We ran rev-vdW-DF2 on RhF6 adsorbed on Si-terminated MnP-type RhSi(011) (axes b < a < c) precovered with 7.6 CH3 per nm² (1.58 nm² cell) (remark: this method missed its lab check on clean surfaces; the layer rearranges into a higher form than its reference, and a lower one may exist; it may split as it lands; the search may have missed a lower arrangement of the layer) and found that its change in adsorption energy relative to the clean surface (positive = weaker binding) is 1.50 eV.
We ran transition-state theory on rev-vdW-DF2//r²SCAN+rVV10 on the ligand transfer O* + PCl3 → O-PCl2* + Cl*, which hands Cl to a top Y atom (originally bonded to 5 O) on bare bixbyite Y2O3(111) surface (1.94 nm² cell) (remark: not checked against measurements; a barrierless path may exist; a lower path may exist; the ligand ends on another atom) and found that its log10 of the rate constant (s⁻¹) from the adsorbed state at 150 °C is 11.3, its log10 of the rate constant (s⁻¹) from the adsorbed state at 250 °C is 11.5 and its log10 of the rate constant (s⁻¹) from the adsorbed state at 350 °C is 11.7.
We ran PBEsol on rescaled r²SCAN geometries on mode I cleavage on (110) in HfSi2 [Cmcm, orthorhombic] (C49 structure, axes c < a < b, cut between atomic planes 0.70 Å apart, with Si outermost on both sides) (remark: not checked against measurements; may be of another magnetic state) and found that its ideal work of separation W_sep to create two unrelaxed surfaces is 4.40 J m-2 and its critical stress σc for rigid cleavage, estimated at the r²SCAN peak-stress opening is 27.3 GPa.
When the reaction Mo(PhEt)2* + O* → Mo(PhEt)* + cyclo[C(CH2CH3)CHCH(O)CHCHCH]* on Mo(111) (PhEt: ethylbenzene) is calculated with optB88-vdW//rev-vdW-DF2 (remark: this method puts whole depositions too far uphill; an adsorbate's ring lies on the surface, and has nearly left its metal), the ΔE of reaction with adsorbates at infinite separation is -1.85 eV.
When a single Rh adatom on Al(100) is calculated with r²SCAN+rVV10 (remark: this method missed its lab check on metal adatoms; the adatom is metastable, as it's lower once it enters or rearranges the surface; the adatom is partly embedded, or the surface buckles under it), the adatom binding energy relative to the free atom (negative = bound) is -7.116 eV.
When the gas-phase dissociative ionization e⁻ + VCl3(OtBu) → VCl2(OtBu)⁺ + Cl + 2 e⁻ is calculated with B2GP-PLYP-D3(BJ)//ωB97X-D3(BJ) (remark: not checked against measurements), the thermodynamic threshold (T = 0 K) is 11.19 eV.
We ran RPBE ΔSCF on r²SCAN+rVV10 geometries on an F atom (bonded to C; one of 6 alike) of intact adsorbed hexafluoroacetylacetone (enol) on TiN(111) slab capped by a complete layer of NH in place of the next N plane (coverage 1.08 per nm²) (remark: its lab check passed, but had no case like this; an idealized termination; a bond of the surface opens) and found that its BE(F 1s) relative to the Fermi edge with single-line experimental calibration is 688.01 eV.
When an F atom (bonded to Ti of the surface) of reacted TaF5 (split into F4Ta (on Si and Ti) and F (on Ti)) on pristine C54 TiSi2(001) (coverage 0.64 per nm²) is calculated with PBEsol ΔSCF on r²SCAN+rVV10 geometries (remark: not checked against measurements; the thin slab distorts; the surface is metastable, as it has a lower form; other products may be lower), the ΔEB(F 1s) + Φ(adsorbate-free surface), relative to the average over 5 F bonded to Ta in gaseous TaF5 is -5.51 eV.
We ran r²SCAN+rVV10 on the band of the antisymmetric C-H stretch of CH2 bonded to C and N (the higher in wavenumber of 2 such; one mode per cell) at the reacting site before the step O-H* + (O)2Hf(NEtMe)2* → (O)3Hf(NEtMe)* + HNEtMe (earlier: Hf(NEtMe)4 binds at O-H and loses NEtMe as HNEtMe, then the grafted group loses NEtMe as HNEtMe to another O-H) on amorphous SiO2 surface with 4.1 OH groups per nm² (1.5 nm² cell) (remark: one small patch, and a learned potential made the glass) and found that its ⟨d⟩ of the stretching bonds is 1.097 Å and its Cartesian spring constant between the bonded atoms along the internuclear axis is 28.6 eV/Å².
When Ca_Be-V_Be in wurtzite BeO (in the lowest form on its migration path) is calculated with r2SCAN meta-GGA (remark: a rival form or path lies close; not checked against measurements), the relaxation volume ΔV_rel of the -2 charge state, Fermi energy at the valence band edge is 19.7 Å3 and the relaxation volume for q = -2, EF at the CBM is 3.9 Å3.
When a Ga atom (with a share of the trapped electrons; neighbours O at 1.86, 1.87 and 1.91 Å; nearest metal In at 2.60 Å; 4.75 Å from the defect) at interstitial H (charge -1; as a hydroxyl; nearest metals In at 2.4 Å, Ga at 2.6 Å, In at 2.8 Å, Ga at 3.1 Å and Ga at 3.3 Å) in amorphous indium gallium oxide with an atomic In:Ga ratio of 1:1 is calculated with LAK ΔSCF on r²SCAN geometries (remark: not checked against measurements; a learned potential made the glass; metals trap two of the electrons, and in HSE06 such forms are almost never as stable as charge +1; without the cell's charged background, about 0.2 eV higher per unit of positive charge), the XPS chemical shift ΔEb of the Ga 2p level relative to its mean in the defect-free film is -0.47 eV.
When a Zn atom (bonded to 4 O; 3.40 Å from the defect) at an O vacancy holding one H (charge +1; as H on metal; the missing O was bonded to 4 Zn; nearest metals Zn at 1.9 Å, Zn at 2.0 Å, Zn at 2.2 Å, Zn at 2.3 Å and Zn at 2.7 Å) in amorphous In-Zn oxide (In:Zn = 1:5) is calculated with r2SCAN meta-GGA (remark: not checked against measurements; a learned potential made the glass; without the cell's charged background, about 0.2 eV higher per unit of positive charge; with the core hole its sign may differ), the initial-state Zn 1s core-level binding energy shift relative to the Zn average in the defect-free film is -0.06 eV and the initial-state zinc 1s core-electron binding energy minus that of the same atom without the defect is 0.04 eV.
We ran DFT-LDA on an SnS-type monolayer of SiGeSeTe (Si and Te above, Ge and Se below) (in a form with no polar shift, on the polar form's lattice) (remark: not checked against measurements; the gap closes, so it's sensitive to the k-mesh) and found that its relative energy E_rel with the polar configuration as reference is 30.37 meV per 4-atom cell.
We ran HSE06 ΔSCF on r²SCAN+rVV10 geometries on an N atom (in C8H20HfN2; bonded to 2 C and Hf) of the adsorbed product of the step O-H* + O-Hf(NEt2)3* → (O)2Hf(NEt2)2* + HNEt2 (earlier: Hf(NEt2)4 binds at O-H and loses NEt2 as HNEt2) on hydroxylated monoclinic HfO2(-111) surface (2.3 terminal OH/nm², 2.3 bridging OH/nm²) (coverage 0.76 per nm²) (remark: not checked against measurements; the product may have lower forms) and found that its N 1s XPS chemical shift relative to N bonded to 2 C and Hf in gaseous TDEAH, Hf(NEt2)4 is -0.21 eV.
When an N atom (bonded to 2 C and Hf; one of 2 alike) of intact adsorbed Hf(NMe2)4 on bare (10-10) β-Si3N4 (coverage 0.76 per nm²) is calculated with r²SCAN+rVV10 (remark: at best metastable, as a reacted form is lower; a bond of the surface opens), the shortest N–C bond length is 1.44 Å, the max. N-C bond distance is 1.45 Å, the interatomic distance between bonded N and Hf atoms is 1.96 Å and the height h above the top non-H atom of the adsorbate-free slab is 3.1 Å.
When vacancy-assisted indium migration in NbB2 [P6/mmm, hexagonal] (on Nb's site, paired with a vacancy of Nb) is calculated with r2SCAN meta-GGA (remark: not checked against measurements; the ideal crystal is unstable in this method), the Eb(solute–vacancy), with Eb > 0 for attraction is 0.20 eV.
When an ordered monolayer of the alcohol C8H18O (R-OH → RO* + H*, R = octyl, H* on a surface anion) on clean (-111) surface of monoclinic ZrO2 is calculated with BEEF-vdW on rev-vdW-DF2 geometries (remark: this kind of calculation missed its lab check; at one density or more, protons moved, so the layer isn't quite the equation's product), the grafting density that minimizes the energy per molecule (candidates 2.25 and 4.51) is 2.25 molecules/nm².
We ran RPBE//r²SCAN+rVV10 on VN(100), bare before modification, with each of 1.5 N per nm² replaced by 3 Cl (0.67 nm² cell) (remark: its electronic state is in doubt) and found that its WF is 5.44 eV and its ΔWF vs. unmodified surface is 1.94 eV.
We ran rev-vdW-DF2 on NH3 adsorbed on the Ir(111) surface with 1.9 preadsorbed Cp ligands per nm² (1.61 nm² cell) (remark: the layer has a lower arrangement that the search missed) and found that its smallest bond length between N of the adsorbate and Ir of the surface is 2.15 Å and its d(N–H) in the adsorbate is 1.02 Å.
We ran r²SCAN ΔSCF on r²SCAN+rVV10 geometries on a Fe atom (in C4FeO4; bonded to 4 C, and to O of the surface) of the adsorbed product of the step Fe(CO)5 → Fe(CO)4* + CO on hydroxyl-terminated α-Al2O3(0001) at a bridging OH coverage of 15.3 nm⁻² (coverage 0.73 per nm²) (remark: not checked against measurements; the product may have lower forms; less sure for a transition metal in a compound) and found that its ΔBE_initial(Fe 2p3/2) vs. Fe bonded to 5 C in Fe(CO)5(g) is -1.77 eV.
When a surface Ta atom (bonded to 5 N, and to Cl of the adsorbate; 0.6 Å below the adsorbate-free surface's top heavy atom) beside reacted SiCl2 (split into ClSi (on N and Ta) and Cl (on Ta)) on distorted, bare (100) slab of cubic TaN (coverage 0.65 per nm²) is calculated with PBEsol ΔSCF on r²SCAN+rVV10 geometries (remark: its lab check passed, but had no case like this; the thin slab distorts; the surface is metastable, as it has a lower form; includes a rearrangement of the slab; the slab is probably too thin, so it may be 0.4 eV off; other products may be lower), the XPS chemical shift of Ta 4f7/2 from the substrate component is 0.22 eV.
When Os impurity in ZrN [Fm-3m, cubic] (rich limits set by the pure elements or spontaneous vacancies, ignoring other compounds) is calculated with optB86b-vdW on r²SCAN geometries (remark: the same calculation in r2SCAN missed its lab check), the Zr-rich equilibrium activation enthalpy of diffusion via V_N, with its most stable site as the zero of energy is 3.19 eV and the equilibrium activation energy Q for diffusion via N vacancies in the N-rich limit, measured from its lowest-energy site is 10.64 eV.
We ran r²SCAN-D4/SMD//B3LYP-D4 on Ge–N bond scission by H3PO4(aq) in the GeF3-NH2 cluster model of an oxidized Ge nitride surface (3 further explicit waters, etchant at 1 mol/L, associative path) (remark: this method missed its lab check; in ωB97M-V/SMD it lies below a neighboring minimum, so is no barrier from that side) and found that its relative Gibbs energy of TS1 (Ge-O bond forming and H transfer, 25 °C, separated reactants taken as zero) is 20.6 kJ/mol.
We ran ωB97M-V/SMD//B3LYP-D4 with no outer waters on [Cr(C2O4)2(H2O)2]- in aqueous media (octahedral, quartet, ligand bound by 4 carboxyl O; ligand, in any protonation state: oxalate) (remark: a structure keeps a stray imaginary mode) and found that its intrinsic atomic orbital (IAO) charge of the Cr atom is 1.50 e, its mean intrinsic atomic orbital charge per oxalate ligand is -1.42 e, its average H2O ligand charge (IAO) is 0.17 e, its IAO charge on the most positive H is 0.445 e and its unpaired spin population on the Cr atom is 2.92.
When GaN with 2.08% of anion sites occupied by P, in the layered hexagonal form held flat (stress-free, Ga48PN47 cell) is calculated with r2SCAN meta-GGA (remark: not checked against measurements), the lattice constant a is 3.311 Å and the cell length c is 4.822 Å.
When an ordered monolayer of the phosphonic acid C10H6F17O3P (R-PO(OH)2 → RPO3* + H2, R = 1H,1H,2H,2H-perfluorodecyl) on clean Au(111) (2.29 molecules per nm², 1 per cell) is calculated with rev-vdW-DF2 (remark: without the herringbone reconstruction), the number of tail bonds in the gauche conformation is 0 per cell, the average number of bonds formed with the substrate is 3 per molecule and the mean d(O_mol–Au_surf) is 2.15 Å.
We ran ωB97M-V//ωB97X-D3(BJ) on the gas-phase ligand exchange Ti(CH3)2Cp2 + AlH3 → TiH(CH3)2Cp + AlH2Cp (remark: not checked against measurements) and found that its relative enthalpy ΔH of the singlet TS in step 1 of 2 at 298 K (separated reactants as zero) is 38.0 kJ/mol.
We ran HSE06 at r²SCAN's lattice on a N_O center in rutile SnO2 [P4_2/mnm, tetragonal] (charge -1, C2v symmetry) and found that its average N–Sn bond length over 3 bonds to the defect N is 2.006 Å.
When V_O + N near the interface of a-HfO2 on a-Al2O3 (0.1 Å into the amorphous Al2O3 from interface 1) is calculated with HSE06 hybrid DFT (remark: one site in one model; its depth differs with its charge), the total spin magnetic moment (q = +1) is 0.00 μB, the N–O bond length, the shortest bond of the N atom, in charge state +1 is 1.466 Å and the IAO charge of the N atom, charge state +1 is -0.70 e.
When an O atom (bonded to 3 In and 1 Ga; 2.77 Å from the defect) at an O vacancy holding one H (charge -1; as H on metal; the missing O was bonded to 1 In and 2 Ga; nearest metals Ga at 1.8 Å, Ga at 2.0 Å, In at 2.4 Å, Ga at 2.8 Å and In at 3.1 Å) in amorphous indium gallium oxide with an atomic In:Ga ratio of 2:1 is calculated with r2SCAN meta-GGA (remark: not checked against measurements; a learned potential made the glass; it may ionize in a larger cell; metals trap two of the electrons, and in HSE06 such forms are almost never as stable as charge +1; without the cell's charged background, about 0.2 eV higher per unit of positive charge; with the core hole its sign may differ), the initial-state O 1s core-level binding energy shift relative to the O average in the defect-free film is 0.39 eV and the initial-state oxygen 1s core-electron binding energy minus that of the same atom without the defect is 0.14 eV.
We ran HSE06 hybrid DFT on In_As close to the HfO2–InAs(001) interface, InAs In-terminated (8.2 Å into the InAs from interface 1, the upper cation-terminated (001) face of InAs against HfO2, at a site bonded to 4 In) (remark: one site in one model) and found that its total spin magnetic moment (q = 0) is 0.00 μB, its nearest-neighbour distance of the In atom (In–In), q = 0 is 2.701 Å and its IAO charge of the In atom, charge state 0 is -0.14 e.
We ran B3LYP-D4/C-PCM on the third intermediate in the aqueous cleavage of the Ga-O bond of Ga(OH)2(H2O)-OSi(OH)3 (a cluster model of a silicate of Ga) by H3PO4 (3 further explicit waters, etchant at 1 mol/L, a path on which the metal first binds the new group; at this point: with the bond whole and a new group other than water on the metal) and found that its Ga–O(leaving group) distance is 2.077 Å.